Simulation summary

PbI$_2$ in Cmce, no. 64 by rev-vdW-DF2 (remark: doubtful) => hole effective mass m$_h$* harmonically averaged over directions 0.809 m_0
Rb2KScH6 in Fm-3m by DFT-PBE => hole effective mass m$_h$* harmonically averaged over directions 1.645 m_0, G$_{Hill}$ 12.48 GPa, modulus of elasticity (Hill average) 30.64 GPa, elastic stiffness constant C$_{11}$ 40.04 GPa, elastic stiffness constant C$_{12}$ 8.10 GPa
Li8SiGeO8 in Amm2 by LAK (remark: doubtful) => hole effective mass m$_h$* harmonically averaged over directions 3.131 m_0
Al$_2$PAs in R3m, no. 160 by DFT-PBEsol => hole effective mass m$_h$* harmonically averaged over directions 0.277 m_0, G$_{Hill}$ 42.30 GPa, modulus of elasticity (Hill average) 107.7 GPa, elastic stiffness constant C$_{11}$ 143.9 GPa, elastic stiffness constant C$_{12}$ 51.38 GPa
Mg$_{10}$ZnCdO$_{12}$ in P$\bar{1}$, no. 2 by PBE+D3 (remark: doubtful) => hole effective mass m$_h$* harmonically averaged over directions 1.966 m_0
Zr$_2$SnGeO$_8$ in I$\bar{4}$2m, no. 121 by DFT-PBE => hole effective mass m$_h$* harmonically averaged over directions 2.049 m_0
rhombohedral Bi2Se3 in R-3m by DFT (LDA) (remark: doubtful: the gap is so narrow that the bands may be inverted) => hole effective mass m$_h$* harmonically averaged over directions 0.215 m_0; vs measured: hole mass = 0.125 m_e
TaNb$_5$O$_{15}$ in P1, no. 1 by DFT-r2SCAN => hole effective mass m$_h$* harmonically averaged over directions 2.013 m_0, excess enthalpy over a mechanical mixture of Cm Ta$_2$O$_5$ and Cm Nb$_2$O$_5$ -2.272 meV per atom
Ge$_2$Sb$_4$Se$_3$Te$_5$ in Cm, no. 8 by rev-vdW-DF2 => hole effective mass m$_h$* harmonically averaged over directions 0.298 m_0
InTe in R3m, no. 160, isolated sheet, 1 layer by PBE+D3 (remark: doubtful) => hole effective mass m$_h$* harmonically averaged over directions 2.564 m_0
MgZnCd2O4 in Amm2 by SCAN => hole effective mass m$_h$* harmonically averaged over directions 0.523 m_0, excess enthalpy over a mechanical mixture of Amm2 MgZn$_3$O$_4$ and Amm2 MgCd$_3$O$_4$ -0.436 meV per atom
In3AlO6 in R3 by mBJ (remark: doubtful) => hole effective mass m$_h$* harmonically averaged over directions 3.089 m_0